r²SCAN run on FeIrPt2 (space group Cmmm) finished: Fe 3d PDOS at E_F (states/eV/Fe atom) = 0.77, Ir 5d PDOS at E_F (states/eV/Ir atom) = 1.01, Pt 5d PDOS at E_F (states/eV/Pt atom) = 0.52
r²SCAN run on Ba2Cu2RuO6 (space group C2/m, No. 12) finished: nearest-neighbour bond length d(Cu–O) = 1.83 angstrom, nearest-neighbour bond length d(Ru–O) = 1.96 angstrom, nearest-neighbour bond length d(Ba–O) = 2.72 angstrom